Computed values

| Compound | Space group | Case | Theory | Remark | Result |
|---|---|---|---|---|---|
| silicon (100) surface, 2×1 dimer reconstruction, with one hydrogen atom on each dimer atom | - | MoO2Cl2 adsorbed on a full inhibitor layer of butylphosphonic acid (bound by BuPO3H2 + H* → PC4H10O3* + H2; 5.1 per nm²), less one molecule per cell,, 1.18 nm² cell | r2SCAN+rVV10 | - | shortest distance from the molecule's Mo to an inhibitor's O 2.16 Å; height of the precursor's Mo above the undisturbed layer's top heavy atom -1.9 Å |
| ferroelectric orthorhombic O2Zr | - | Pd in an interstitial position | G₀W₀@r2SCAN + r2SCAN relaxation energies | a lower state may be missing; less sure for a partly filled d or f shell; the host's gap may be too narrow; not converged with the cell's size; not checked against measurements | transition level above valence band (+2/+1) 2.38 eV; transition level above valence band (+1/0) 2.80 eV |
| BuPO3H2 adsorbed on 4H-SiC(0001), with one OH on each top Si atom | - | coverage 0.56 per nm², intact | RPBE-D3//r2SCAN+rVV10 | not checked against measurements; an idealized termination | adsorption energy (negative if bound) -0.87 eV |
| low quartz (O2Si) | - | pair made of an O vacancy and an As-for-Si substitution, net spin 1 μB at charge +2 and 0 μB at charge +1, in a metastable form at charge +1 | DD-r2SCAN | it has rearranged away from the named sites; an unsure charge correction; such values missed their lab check | emission width at 0 K (electron capture at charge +2) 0.69 eV; emission width at 0 K (hole capture at charge +1) 0.62 eV |
| chlorinated monoclinic HfO2(-111), with 9.2 Cl per nm² | - | ligand transfer Cl* + CH3COOH → CH3COO* + HCl, which hands CH3COO to a top Hf atom (originally bonded to 4 O and 3 Cl), 1.31 nm² cell | r2SCAN+rVV10 | not checked against measurements; includes the strain of a crowded layer | adsorption energy before reaction (negative if bound) -0.67 eV; reaction energy (from the separated reactants to the separated products, in the surface's lowest form found) -0.74 eV |
| β-Si3N4(0001) bearing 6.0 NH2 and 6.0 NH per nm², following the adsorption of 1.3 HF per nm² | - | removal of one surface atom as NH3(g), 1.50 nm² cell | HSE06//r2SCAN+rVV10 | not checked against measurements; an upper bound | removal energy (at the easiest site found, with any ligands taken from the surface) 0.29 eV |
| [VO(OH)3](aq) | - | tetrahedral, singlet | ωB97M-V/SMD//B3LYP-D4 with 12 explicit outer waters | - | mean total intrinsic atomic orbital charge on the outer waters 0.18 e |
| amorphous In-Ga-Zn oxide (In:Ga:Zn = 1:1:4) | - | In atom (with a share of the trapped electrons; neighbours O at 2.10, 2.12, 2.13, 2.28 and 2.44 Å; nearest metal In at 3.20 Å; 2.17 Å from the defect) at an O vacancy (charge 0; the missing O was bonded to 2 In and 2 Zn; nearest metals In at 1.8 Å, In at 2.2 Å, Zn at 2.4 Å, Zn at 3.0 Å and Zn at 3.4 Å) | HSE06 on r2SCAN geometries | such values missed their lab check, which had only other elements; a learned potential made the glass; it may ionize in a larger cell | quadrupole coupling C_Q of ¹¹⁵In 235 MHz; field-gradient asymmetry η 0.66 |
| an intermediate of the gas-phase ligand exchange Ni(CH2CHCH2)Cp + AlCl3 → Ni(CH2CHCH2)Cl + AlCpCl2 | - | singlet, with both the old and the new bonds | PBE0-D3(BJ)//ωB97X-D3(BJ) | not checked against measurements; spin-contaminated | enthalpy at 298 K relative to the separated reactants -82.3 kJ/mol |
| additional N atom in a-WN | - | in one cell, at the most stable site, with nearby atoms W 1.99, W 1.99, W 2.07, W 2.23 Å away, without zero-point energy | RPBE on rescaled r2SCAN geometries | not checked against measurements; a learned potential made the glass | solution energy at the most stable site (per atom, from N2 gas) -0.09 eV |
| W | #229 | B–vacancy complex, B next to 5 W | RPBE on rescaled r2SCAN geometries | not checked against measurements | binding energy of interstitial B to the vacancy (positive if they attract, without zero-point energy) 2.61 eV; binding energy of interstitial B to the vacancy (positive if they attract, with zero-point energy from r2SCAN) 2.69 eV |
| amorphous In-Ga-Zn oxide (In:Ga:Zn = 1:1:2) | - | In atom (bonded to 5 O; to 6 O without the defect; 2.47 Å from the defect) at interstitial H (charge +1; as a hydroxyl; nearest metals In at 2.5 Å, In at 2.6 Å, Zn at 2.7 Å, In at 2.8 Å and Zn at 2.8 Å) | HSE06 on r2SCAN geometries | such values missed their lab check, which had only other elements; a learned potential made the glass; the sign means little, as η is near 1 | quadrupole coupling C_Q of ¹¹⁵In -353 MHz |
| loss of one F atom from adsorbed Al(CH3)F to the Rh(211) surface, leaving Al(CH3)* and F* | - | - | harmonic transition-state theory on optB88-vdW//rev-vdW-DF2 | the same calculation in rev-vdW-DF2 missed its lab check on barriers | log10 of the forward rate constant in s⁻¹ (200 °C) 5.2; log10 of the forward rate constant in s⁻¹ (300 °C) 6.6; log10 of the forward rate constant in s⁻¹ (400 °C) 7.6; log10 of the backward rate constant in s⁻¹ (300 °C, per site at unit coverages) 9.8 |
| GaAs (F-43m) with N on 1.56% of the As sites (3.4×10²⁰ cm⁻³) | - | periodic array of neutral dopants, at the undoped r2SCAN lattice, no spin-orbit coupling | LAK on r2SCAN geometries | not checked against measurements | number of free carriers per dopant in the host's bands 0.00 |
| Al3O3N glass | - | one He atom, at one cell's bottleneck, in a ring of 5 Al, 1 N and 4 O atoms, centred 1.67 Å from the nearest atom of the undisturbed glass, closest contact He to O 1.93 Å | rev-vdW-DF2 on r2SCAN+rVV10 geometries | not checked against measurements; a learned potential made the glass | barrier to permeation (highest point of the easiest path through the glass, relative to the free gas) 1.98 eV; barrier to diffusion (highest point of the easiest path through the glass, relative to the lowest site) 1.58 eV |
| bare TiN(100) versus amorphous Al2O3 with 7.2 OH per nm² | - | initial uptake of MoOCl4 after the inhibitor pyridine (100 Pa; a layer with a one-molecule gap in each cell wherever it stays), precursor at 10 Pa | transition-state theory on rev-vdW-DF2//r2SCAN+rVV10 (no better than guessing on published processes) | this method missed its lab check on sticking probabilities; first steps on ideal surfaces, not a film's selectivity; one patch of a glass that a learned potential made; the slab has a lower form; this approach missed its lab check on selectivity; uptake on TiN(100) may be too high | log10 of the uptake rate on TiN(100) over that on Al2O3 (250 °C) 0.0; log10 of the uptake rate on TiN(100) over that on Al2O3 (550 °C) 0.0 |